DFT results

When a (11$\bar{2}$0)-oriented InAlNSb surface (P3m1) (5.9 Å thin film) is calculated with PBE, the average nearest-neighbour interatomic distance is 2.115 angstrom, the distance between the top and bottom atomic planes of the slab is 5.010 angstrom and the min. internuclear distance is 1.804 angstrom.

When MnVInB$_2$ (C2/m) is calculated with PBEsol, the volume per atom is 10.7 Å3/atom.

When cadmium replacing cobalt (CdCo) in Li$_2$Co$_3$NbO$_8$ (R$\bar{3}$m) (sublattice concentration 1/6) is calculated with PBE, the calculated widest band gap in the vicinity of the Fermi level is 0.620 eV and the calculated ε(lowest unoccupied) − ε(highest occupied) is 0.000 eV.

When gallium replacing lead (GaPb) (site 2 of 2) in Pb$_2$SnSe$_3$ (C2/m) (12.5% Ga substitution) is calculated with PW91, the calculated ε(lowest unoccupied) − ε(highest occupied) is 0.000 eV.

When a (11$\bar{2}$0)-oriented TaWN$_2$ surface (P3m1) (6.1 Å thin film) is calculated with PBEsol (remark: doubtful: the gap is so narrow that the bands may be crossed or inverted), the calculated minimum direct band gap is 0.107 eV.

When a (1 1 1)-oriented Mn$_3$Ge surface (Pm$\bar{3}$m) (10.4 Å thin film) is calculated with PBEsol (remark: doubtful), the total magnetic moment per atom is 1.30 μB/atom.

When antimony replacing silicon (SbSi) (next to 4 Si) in Si$_3$C (P$\bar{4}$m2) (8.33% Sb substitution) is calculated with PBE, the DOS within ~0.4 eV of E$_F$ is 0.156 states/eV per atom.

We ran PBE on arsenic replacing tellurium (AsTe) (site 6 of 6) in ordered Mg$_{0.375}$Cd$_{0.625}$Se$_{0.25}$Te$_{0.75}$ (Cm) (sublattice concentration 1/18) (remark: doubtful: it includes the strain energy of another functional's geometry) and found that its ΔE$_{sub}$ is 1.51 eV.

We ran PBE on the (11-20) surface of Al2NP (P3m1) (8.7 Å film) and found that its EA is 3.96 eV.

When a (1 0 0)-oriented FeB-type TiSi surface (16.3 Å thin film) is calculated with PBE, the WF is 2.93 eV.

We ran PBEsol on a neutral Al vacancy in AlH3 (Fd-3m) (64-atom cell) (remark: doubtful) and found that its total spin magnetic moment of the cell is 1 μB.

We ran r²SCAN on MoW$_2$Sn$_6$ (C222) and found that its theoretical density is 11.16 g cm⁻³, its average nearest-neighbour interatomic distance is 2.899 angstrom, its unit-cell parameter a is 5.202 angstrom, its lattice constant b is 9.014 angstrom, its cell length c is 7.462 angstrom and its average bond length from Mo to its 10 closest atoms is 2.961 angstrom.